DFT results

At the hybrid DFT (HSE06) level, Mn on Ce's site in ceria (CeO2) (with the pure elements as reservoirs) (remark: a hybrid suits this metal reservoir poorly; not checked against measurements) shows a formation energy in the -3 charge state with the Fermi level at the valence band maximum of 15.38 eV.